Crystal; Space group; Theory; Result
Ca₃FeCl₈; No. 21; r2SCAN+U+rVV10; ⟨μ_spin(Fe)⟩ including induced moments 4 μB
Ba5SrAg2; Immm; r²SCAN; ρ 3.99 g/cm³